[LDA] YTa2Ge2 in I4/mmm: DOS within ~0.4 eV of E_F = 0.320 states/eV per atom
[HSE06] HfWSi2C4 in P3m1, no. 156, aluminum replacing silicon (site 1 of 2), 1 in 8: DOS within ~0.4 eV of E_F = 0.256 states/eV per atom
[OFR2] BaSrPt2Al12 intermetallic in I4/mmm, no. 139: DOS within ~0.4 eV of E_F = 0.279 states/eV per atom
[PBEsol] Cu2HgSnS3Te in Cm, no. 8, phosphorus replacing sulfur (site 2 of 2), 1 in 12: DOS within ~0.4 eV of E_F = 0.278 states/eV per atom
[HSE06] Ir2Al3 intermetallic in P-3m1, no. 164, neutral krypton interstitial defect, 45-atom cell: DOS within ~0.4 eV of E_F = 0.303 states/eV per atom
[HSE06] cobalt silicide Co3Si in P6_3/mmc, no. 194: DOS within ~0.4 eV of E_F = 0.494 states/eV per atom
[PBEsol] Au5Ag6Cu intermetallic in Immm, no. 71, neutral vacant silver site (next to 4 Ag, 6 Au and 2 Cu), 36-atom cell: DOS within ~0.4 eV of E_F = 0.267 states/eV per atom
[r2SCAN+SOC] Al3N2As in P6_3mc, no. 186, magnesium replacing aluminum (next to 4 N), 1 in 24: DOS within ~0.4 eV of E_F = 0.069 states/eV per atom
[HSE06] Mg6CuGa2 intermetallic in P-62m, no. 189, neutral vacant magnesium site (13-fold site), 27-atom cell: DOS within ~0.4 eV of E_F = 0.304 states/eV per atom
[optB88-vdW] Sc4Ir2In intermetallic in R-3m, no. 166: DOS within ~0.4 eV of E_F = 0.619 states/eV per atom
[r2SCAN] Pd3Ni intermetallic in P4/mmm, no. 123, neutral vacant palladium site (next to 12 Pd), 32-atom cell: DOS within ~0.4 eV of E_F = 1.002 states/eV per atom, spin polarization near E_F = -52.47 %, net magnetic moment of the simulation cell (spin only) = 15.19 μ_B, maximum site-projected spin moment = 1.123 μ_B
[r2SCAN+rVV10] cobalt hafnium germanide Co2Hf3Ge4 in C2/m, no. 12 (remark: doubtful: a missing or small moment may come from starting with too little spin, or none): DOS within ~0.4 eV of E_F = 0.531 states/eV per atom
[LDA] AuCu4Si in C2/m: DOS within ~0.4 eV of E_F = 0.338 states/eV per atom
[PBEsol] MgLa4Co intermetallic in F-43m, no. 216, iridium replacing cobalt, 1 in 4: DOS within ~0.4 eV of E_F = 1.113 states/eV per atom
[HSE06] BaSr2Pd intermetallic in Cmcm, no. 63: DOS within ~0.4 eV of E_F = 0.614 states/eV per atom
[MGGAC] tin niobium molybdenum sulfide SnNb2MoS8 in P3m1, no. 156, bismuth replacing niobium (site 2 of 2), 1 in 6 (remark: doubtful: a missing or small moment may come from starting with too little spin, or none): DOS within ~0.4 eV of E_F = 0.314 states/eV per atom, spin polarization near E_F = 2.36 %, net magnetic moment of the simulation cell (spin only) = 0.391 μ_B, maximum site-projected spin moment = 0.101 μ_B